First-principles data

formula & symmetry & system & theory & remark & magnetic moment per atom [μB/atom] & experiment \\
\hline
Pt3 Se6 Te2 V1 & P3m1 & +2% [11$\bar{2}$0] uniaxial strain & SCAN+rVV10 & - & 0.1 & - \\
EuAgTeF & P4/nmm & +3% uniaxial strain along [110] & PBEsol & - & 1.8 & - \\
O (oxygen) & P4$_2$/mnm & pressure: 4 GPa & rev-vdW-DF2 & - & 1.0 & - \\
B2 Ba2 Co1 O6 & R$\bar{3}$m & - & optB88-vdW & - & 0.3 & - \\
Bi3 O9 Ru2 Sc1 & C2/m & pressure: 5 GPa & HSE06 & - & 0.1 & - \\
CoPt5Cu4 & P4/mmm & - & LDA & - & 0.3 & - \\
Ag2 Al4 Co1 Pt1 & P4mm & - & PBEsol+SOC & - & 0.1 & - \\
Cu3Au-type Mn$_3$Ge & - & (111) biaxial strain, ε = -0.8% & r²SCAN & - & 2.3 & unstrained Mn3Ge (D0_22, I4/mmm): saturation moment per atom 0.23 μB (298 K, composition Mn3.4Ge) \\
Pu (plutonium) & P2$_1$/m & - & OFR2 & doubtful & 0.1 & - \\
Fe4 Mn1 Ti1 & F$\bar{4}$3m & - & r²SCAN & doubtful & 1.9 & - \\
VOCl$_2$ (vanadium oxydichloride) & C2/m & cell parameters taken from NbOCl$_2$ & r2SCAN+rVV10 & - & 0.2 & - \\
spinel nickel germanate & - & +1.5% [110] uniaxial strain & HSE06 & - & 0.6 & - \\